ScNiSn(1 1 0) [F-43m, #216], t_film = 4.3 Å / DFT-r2SCAN / density of states within about 0.2 eV of the Fermi energy: 1.005 states/eV per atom
VMo(1 1 0) [Fd-3m, #227], t_film = 12.9 Å / DFT-PBEsol / density of states within about 0.2 eV of the Fermi energy: 0.963 states/eV per atom
Sc4Zr [I4/m, #87] / DFT-PBEsol / density of states within about 0.2 eV of the Fermi energy: 1.392 states/eV per atom / shear modulus (VRH average): 30.86 GPa / E_Hill: 79.42 GPa / second-order elastic constant C11: 96.48 GPa / second-order elastic constant C12: 42.04 GPa / second-order elastic constant C13: 48.39 GPa
NbW3Mo2(1 1 0) [Imma, #74], t_film = 6.1 Å / DFT-PBEsol / density of states within about 0.2 eV of the Fermi energy: 1.089 states/eV per atom
Sn2Se3 [P-3m1, #164], two-dimensional structure, 2-layer stack / optB88-vdW / density of states within about 0.2 eV of the Fermi energy: 0.514 states/eV per atom
LaNiSb [P63/mmc, #194] / DFT-PBEsol / density of states within about 0.2 eV of the Fermi energy: 0.506 states/eV per atom
RuCuAl4(1 0 0) [P4/nbm, #125], t_film = 11.9 Å / DFT-HSE06 (remark: doubtful) / density of states within about 0.2 eV of the Fermi energy: 0.310 states/eV per atom
Mn2Ga5 [P4/mbm], (100) surface, 8.7 Å film / HISS / density of states within about 0.2 eV of the Fermi energy: 0.325 states/eV per atom / spin polarization P close to the Fermi level: -20.91 % / highest spin magnetic moment among all atomic sites: 4.194 μB
Sr2Ni3, (110) thin film, ~9 Å thick / vdW-DF2 / density of states within about 0.2 eV of the Fermi energy: 0.909 states/eV per atom
TiPd7Cu4(10-10) [P-3m1, #164], t_film = 11.1 Å / DFT (LDA) (remark: doubtful: the cell's symmetry or starting geometry may have kept it from a lower structure) / density of states within about 0.2 eV of the Fermi energy: 0.533 states/eV per atom
BaIrGe [P4/nmm], (100) surface, 4.2 Å film / HISS+SOC (remark: doubtful) / density of states within about 0.2 eV of the Fermi energy: 0.840 states/eV per atom
Hf4RhPd [Cmmm], (010) surface, 10.5 Å film / DFT-r2SCAN / density of states within about 0.2 eV of the Fermi energy: 1.230 states/eV per atom
Sr2IrAuIn4 [Amm2], (010) surface, 11.2 Å film / DFT-HSE06 / density of states within about 0.2 eV of the Fermi energy: 0.526 states/eV per atom
Ta5W [Cmmm] / BEEF-vdW / density of states within about 0.2 eV of the Fermi energy: 1.129 states/eV per atom
Sc5SiS4 [I4/m], (110) surface, 11.6 Å film / DFT-PBEsol / density of states within about 0.2 eV of the Fermi energy: 0.487 states/eV per atom
Pt4AuCu(1 1 0) [P4/mmm, #123], t_film = 7.8 Å / DFT-PBEsol / density of states within about 0.2 eV of the Fermi energy: 1.219 states/eV per atom
anticotunnite Mg2Si(0 0 1), t_film = 12.0 Å / DFT-HSE06 / density of states within about 0.2 eV of the Fermi energy: 0.115 states/eV per atom
Cu2GeSTe2(1 0 0) [Imm2, #44], t_film = 8.3 Å / vdW-DF3-opt1 / density of states within about 0.2 eV of the Fermi energy: 0.593 states/eV per atom
RuAgCu2, (11-20) film, about 8 Å thick, with Pt for the outermost Ag / HISS / density of states within about 0.2 eV of the Fermi energy: 0.322 states/eV per atom
ScHCl [R-3m, #166], two-dimensional structure, 1 ML / HSE06+D3(BJ) / density of states within about 0.2 eV of the Fermi energy: 0.157 states/eV per atom
Co5Ge3(10-11) [P63/mcm, #193], t_film = 5.6 Å / DFT-r2SCAN / density of states within about 0.2 eV of the Fermi energy: 0.450 states/eV per atom / spin polarization P close to the Fermi level: -16.41 % / highest spin magnetic moment among all atomic sites: 1.779 μB
Pt2NiIn4(10-11) [R-3m, #166], t_film = 3.6 Å / DFT-PBEsol / density of states within about 0.2 eV of the Fermi energy: 0.438 states/eV per atom
HfAuAl [P63/mmc, #194] / SCAN+rVV10 / density of states within about 0.2 eV of the Fermi energy: 0.588 states/eV per atom
Mg2Tl(10-10) [P-62m, #189], t_film = 7.0 Å / DFT-HSE06 (remark: doubtful) / density of states within about 0.2 eV of the Fermi energy: 0.222 states/eV per atom